[r²SCAN+rVV10] TiCoCs2S4 (Fddd, orthorhombic): effective mass of holes in the a direction = 25 m₀, m_h* (∥ b) = 28 m₀
[r2SCAN] TlLi4SbO6 (C2/m, monoclinic): effective mass of holes in the [101] direction = 0.59 m₀, m_h* (∥ b) = 1.4 m₀, effective mass of holes in the [10−1] direction = 9.0 m₀
[r²SCAN+U] GaNiZnO4 (C2/c, monoclinic): m* of holes at 9° from the normal to (001) = 1.0 m₀, hole eff. mass (9° from a) = 2.4 m₀, m_h* (∥ b) = 3.0 m₀
[r2SCAN] Mg3K2F8 (C2/m, monoclinic): m_h* (∥ b) = 7.1 m₀, effective mass of holes in the a direction = 35 m₀
[r²SCAN+U] TiFeBiSrO6 (R3, rhombohedral): in-plane (ab) hole effective mass = 3.1 m₀, c-axis hole effective mass = 7.9 m₀
[r²SCAN+rVV10] ScCuBaTe3 (P2_1/m, monoclinic): m_h* (∥ b) = 0.25 m₀, hole effective mass at 12° from [101] = 0.90 m₀, hole effective mass at 8° from [10−1] = 3.6 m₀
[r²SCAN+U] ferrous tungstate (Pbcn, orthorhombic): m_h* (∥ b) = 36 m₀, effective mass of holes in the a direction = 44 m₀
[r2SCAN] KPdCmO3 (C2/m, monoclinic): m_h* (∥ b) = 1.1 m₀